Calculated properties

Within RPBE ΔSCF on r2SCAN+rVV10 geometries, a Nb atom (bonded to 5 Cl, and to O of the surface) of intact adsorbed NbCl5 on O-covered Ir(111) (0.25 ML, fcc sites, 2×2) (coverage 0.98 × 10¹⁴ cm⁻²) (remark: not checked against measurements; partly dissociated, with a bond stretched by over 18%; at best metastable, as a reacted form is lower; a bond of the surface opens; less sure for a transition metal in a compound) is found to have a work-function-corrected Nb 3d5/2 binding energy shift vs. Nb with 5 bonded Cl neighbours in NbCl₅ vapour (Φ of the adsorbate-free surface added) of -3.55 eV.